First-principles data

compound; space group; case; functional; result
HfZrCu2; P4mm; -; RPA@r2SCAN; energy of formation -0.15 eV/atom
AgFeSb; P4/nmm; -; DFT (LDA); calculated band gap 0.00 eV
Rb2CaPbO4; P2/m; -; DFT (r2SCAN); "density 5.939 g/cm³; mean distance to the nearest neighbour 2.396 Å; lattice constant a 5.974 Å; lattice constant b 3.494 Å; lattice constant c 6.759 Å; β of the conventional cell 107.1 °"
Cs3NaW2O8; P-3m1; -; LC-ωPBE; bulk modulus 23 GPa
SnGe3C2; P3m1; 2.5 GPa; M06-SX; density of states within about 0.2 eV of the Fermi level 0.105 states/eV per atom
CuF3; C2/m; -; mTASK; net moment 0.50 μB/atom
FrAgCu2Se2; C2/m; -; TM; energy of formation -0.31 eV/atom
WZrSi2; Imm2; -; rMS-RPBEl; energy of formation -0.18 eV/atom
Al3Ga5C2O8; P1; -; vdW-DF2; energy of formation -1.95 eV/atom
MgAg2SiSe4; I-42m; -3% uniaxial deformation along [001]; TM; "energy relative to the unstrained cell 1.850 meV/atom; uniaxial stress, positive in tension -0.755 GPa"
Mg6Ir2Rh; P-3m1; -; DFT-PBEsol; energy of formation -0.28 eV/atom
MgIr2Sn2; P-3m1; -; DFT-PBEsol; volume 18.6 Å³/atom